Calculated properties

SiH2(NMe2)2 adsorbed on bare Cu(111), coverage 1.14 per nm², intact by r2SCAN+rVV10 → Bader charge on the adsorbate (net, positive for electron loss) -0.04 e, ΔΦ -1.42 eV
acetylacetone (enol) adsorbed on bare β-Mo2N(001), coverage 0.69 × 10¹⁴ cm⁻², molecular state by r2SCAN+rVV10 (remark: the surface is metastable, as it has a lower form) → Bader charge on the adsorbate (net, positive for electron loss) -1.18 e, ΔΦ -0.08 eV
CoCp2 adsorbed on hydroxylated wurtzite ZnO(10-10), with 3.0 terminal OH, 3.0 bridging OH and 3.0 H2O per nm², coverage 0.75 × 10¹⁴ cm⁻², molecular state by r2SCAN+rVV10 (remark: the gap nearly closes, so it's sensitive to the cell and method) → Bader charge on the adsorbate (net, positive for electron loss) 0.34 e, vacuum-level change caused by the adsorbate -1.30 eV, size of the Hirshfeld-partitioned spin moment on the adsorbed species 0.61 Bohr magnetons
CH₃C(CH)CHC(C)CH₂ adsorbed on the Ru (10-15) facet by rev-vdW-DF2 → Bader charge on the adsorbate (net) -1.01 e, ΔΦ (after minus before adsorption) at one adsorbate per 1.35 nm² -0.49 eV, highest harmonic wavenumber of the adsorbate 3094 cm^-1
cyclo-C(CH₂CH₃)CH₂CH₂CH₂CH₂CH₂ adsorbed on Mo(321) by rev-vdW-DF2 → Bader charge on the adsorbate (net) -0.44 e, ΔΦ (after minus before adsorption) at one adsorbate per 1.11 nm² -0.95 eV, highest harmonic wavenumber of the adsorbate 3010 cm^-1
atomic H adsorbed on Al-terminated θ-CuAl2(001) precovered with 4.1 C2H5 per nm², 1.46 nm² of surface per periodic cell by rev-vdW-DF2 (remark: the surface itself rearranges) → Bader charge on the adsorbate (net) -0.80 e, Δφ on adsorption -0.01 eV, highest harmonic wavenumber of the adsorbate 1674 cm^-1
atomic N adsorbed on Ir(111) precovered with 7.8 NH per nm², 1.03 nm² cell by rev-vdW-DF2 → Bader charge on the adsorbate (net) -0.76 e, Δφ on adsorption 0.17 eV, highest harmonic wavenumber of the adsorbate 605 cm^-1
GeCl₄ adsorbed on α-cristobalite SiO₂(101) with 4.9 × 10¹⁴ single silanols per cm², coverage 0.61 × 10¹⁴ cm⁻², molecular state by r2SCAN+rVV10 → Bader charge on the adsorbate (net, positive for electron loss) 0.01 e, vacuum-level change caused by the adsorbate 0.03 eV
RuO₄ on amorphous InGaZnO₄ with 6.9 OH/nm², coverage 0.86 × 10¹⁴ cm⁻², molecular state by r2SCAN+rVV10 (remark: one small patch, and a learned potential made the glass; the surface is metastable, as it has a lower form) → Bader charge on the adsorbate (net, positive for electron loss) -0.14 e, vacuum-level change caused by the adsorbate 0.01 eV
ZrCp2Me2 adsorbed on hydroxylated α-Al2O3(0001), with 15.3 bridging OH per nm², coverage 0.73 × 10¹⁴ cm⁻², molecular state by r2SCAN+rVV10 → Bader charge on the adsorbate (net, positive for electron loss) 0.00 e, vacuum-level change caused by the adsorbate 0.64 eV
AlHCl adsorbed on the W (110) facet by rev-vdW-DF2 → Bader charge on the adsorbate (net) 0.13 e, ΔΦ (after minus before adsorption) at one adsorbate per 1.14 nm² 0.40 eV, highest harmonic wavenumber of the adsorbate 1568 cm^-1
atomic H adsorbed on Al/Ni-terminated NiAl(110) precovered with 3.7 (Cp) per nm², 1.64 nm² of surface per periodic cell by rev-vdW-DF2 → Bader charge on the adsorbate (net) -0.44 e, Δφ on adsorption -0.02 eV, highest harmonic wavenumber of the adsorbate 1098 cm^-1
WF₆ on bare TiN(111) (Ti termination), coverage 1.08 × 10¹⁴ cm⁻², molecular state by r2SCAN+rVV10 (remark: partly dissociated, with a bond stretched by over 18%; the slab's magnetism is unchecked; the slab's magnetism is probably much exaggerated; at best metastable, as a reacted form is lower in r2SCAN+rVV10) → Bader charge on the adsorbate (net, positive for electron loss) -1.79 e, ΔΦ 0.50 eV, size of the Hirshfeld-partitioned spin moment on the adsorbed species 2.08 Bohr magnetons
(CH₃)₃CN on Si-terminated tetragonal WSi₂(112) by rev-vdW-DF2 → Bader charge on the adsorbate (net) -1.43 e, ΔΦ (after minus before adsorption) at one adsorbate per 1.24 nm² -0.54 eV, highest harmonic wavenumber of the adsorbate 3017 cm^-1
adsorbed SiH₂Cl on Sc–Si-terminated ScSi(010) (lattice constants ordered c < a < b) by rev-vdW-DF2 (remark: some starts fell apart, so it may be short-lived) → Bader charge on the adsorbate (net) -0.75 e, ΔΦ (after minus before adsorption) at one adsorbate per 1.16 nm² 0.73 eV, highest harmonic wavenumber of the adsorbate 2039 cm^-1
Pt(CH₂)(CH₃)* on Si-terminated PtSi(011) (setting with b < a < c) by rev-vdW-DF2 → Bader charge on the adsorbate (net) -1.45 e, ΔΦ (after minus before adsorption) at one adsorbate per 1.58 nm² -0.11 eV, highest harmonic wavenumber of the adsorbate 3018 cm^-1
SiH₃ on the Ni/Si-terminated NiSi(010) surface (b < a < c setting) by rev-vdW-DF2 (remark: a pose with a barely broken bond is lower; some starts fell apart, so it may be short-lived) → Bader charge on the adsorbate (net) -0.05 e, ΔΦ (after minus before adsorption) at one adsorbate per 1.16 nm² -0.11 eV, highest harmonic wavenumber of the adsorbate 2110 cm^-1
TiCl₂ adsorbed on Si-terminated C54 TiSi₂(111) with 13.2 × 10¹⁴ atoms/cm² of predeposited Si, 1.36 nm² of surface per periodic cell by rev-vdW-DF2 (remark: the search may have missed a lower arrangement of the layer) → Bader charge on the adsorbate (net) 0.41 e, Δφ on adsorption 0.28 eV, highest harmonic wavenumber of the adsorbate 439 cm^-1
Ru(EtCp)2 adsorbed on bare Ge(100), with buckled dimers (p(2×2)), coverage 0.78 per nm², intact by r2SCAN+rVV10 → Bader charge on the adsorbate (net, positive for electron loss) 0.33 e, vacuum-level change caused by the adsorbate -1.58 eV
Al(C₂H₅)₃F surface species on a RuAl(100) slab with aluminum termination by rev-vdW-DF2 (remark: some starts fell apart, so it may be short-lived) → Bader charge on the adsorbate (net) -1.04 e, ΔΦ (after minus before adsorption) at one adsorbate per 1.07 nm² 0.50 eV, highest harmonic wavenumber of the adsorbate 2992 cm^-1
star-C4 adsorbed on Al/Co-terminated CoAl(110), star-C4: three bare carbon atoms around a fourth by rev-vdW-DF2 (remark: the program warned about an electronic state) → Bader charge on the adsorbate (net) -2.77 e, ΔΦ (after minus before adsorption) at one adsorbate per 0.91 nm² 0.11 eV, highest harmonic wavenumber of the adsorbate 1033 cm^-1
H2S adsorbed on bare GaAs(110), coverage 0.74 per nm², intact by r2SCAN+rVV10 → Bader charge on the adsorbate (net, positive for electron loss) 0.04 e, vacuum-level change caused by the adsorbate -0.19 eV
SiF4 adsorbed on bare monoclinic ZrO2(-111), coverage 0.75 per nm², intact by r2SCAN+rVV10 (remark: at best metastable, as a reacted form is lower in r2SCAN+rVV10) → Bader charge on the adsorbate (net, positive for electron loss) -0.04 e, vacuum-level change caused by the adsorbate 0.67 eV
C₂H₆ adsorbed on H-terminated 4H-SiC(0001), with one H on each top Si atom, coverage 1.02 × 10¹⁴ cm⁻², molecular state by r2SCAN+rVV10 → Bader charge on the adsorbate (net, positive for electron loss) -0.01 e, vacuum-level change caused by the adsorbate -0.02 eV